At the r2SCAN level, the (102) surface of La3CAs (Pnma) shows a work function Φ of 2.81 eV.
At the r2SCAN level, the (110) surface plane of L21 GaHfNi2 (non-spin-polarized) shows a work function Φ of 4.11 eV.
According to r2SCAN, the (0001) surface of Zr4O2N3 (P-3m1) has a work function Φ of 4.45 eV.
At the r2SCAN level, the (0001) surface plane of trigonal Nb9CsC6Se6 (P-31m, No. 162) shows a work function Φ of 1.22 eV.
According to r2SCAN, the (110) surface plane of A15 PtMo3 has a work function Φ of 4.21 eV.
At the r2SCAN level, the (10-1) surface of Sc2WC2 (C2/c) shows a work function Φ of 3.52 eV.
At the r2SCAN level, the (001) surface plane of monoclinic ZnCr2Ti2Si7 (C2/c, No. 15) shows a work function Φ of 4.23 eV.
According to r2SCAN, the (111) surface plane of orthorhombic AlRu6Ti3Si2 (Fddd, No. 70) has a work function Φ of 4.02 eV.
According to r²SCAN+rVV10, the (100) surface of HfSb2 (P4/nmm) has a work function Φ of 4.90 eV.
At the r2SCAN level, the (10-2) surface of FeCo6Ge3 (P21/m) shows a work function Φ of 4.60 eV.
At the r2SCAN level, the (010) surface plane of orthorhombic Ru3Tm2Ge5 (Ibam, No. 72) shows a work function Φ of 4.36 eV.
According to r²SCAN+rVV10, the (112) surface plane of orthorhombic RhEr2Si2B (Fddd, No. 70) has a work function Φ of 4.14 eV.
According to r2SCAN, the (021) surface plane of monoclinic Al2OsFeTa2 (P21/m, No. 11) has a work function Φ of 4.40 eV.
According to LDA, the (0001) surface of TiNb2S6 (P-3m1) has a work function Φ of 6.36 eV.
According to PBEsol, the (0001) surface plane of rhombohedral Mo2Ti3B4C4 (R-3m, No. 166) has a work function Φ of 6.29 eV.
At the PBEsol level, the (11-22) surface plane of hexagonal Y5Ge3C (P63/mcm, No. 193) shows a work function Φ of 3.31 eV.
At the r2SCAN level, the (001) surface plane of monoclinic Pd13Fe (C2/m, No. 12) shows a work function Φ of 4.81 eV.
At the r2SCAN level, the (061) surface plane of orthorhombic CoCaSi2 (Cmcm, No. 63) (non-spin-polarized) shows a work function Φ of 3.81 eV.
According to r2SCAN, the (102) surface plane of tetragonal iron palladium (P4/nmm, No. 129) has a work function Φ of 4.63 eV.
At the r2SCAN level, the (112) surface plane of tetragonal PdRe3Ti4 (P4/mmm, No. 123) shows a work function Φ of 4.58 eV.
According to r2SCAN, the (30-31) surface plane of hexagonal Ga2ZnNi3 (P6/mmm, No. 191) (non-spin-polarized) has a work function Φ of 4.49 eV.
At the r2SCAN level, the (10-12) surface of Hf2BN (P63/mmc) shows a work function Φ of 3.68 eV.
At the r2SCAN level, the (201) surface of FeNiP (P4/nmm) shows a work function Φ of 4.65 eV.
At the r2SCAN level, the (212) surface of ZrIrPt2 (P4/mmm) shows a work function Φ of 4.52 eV.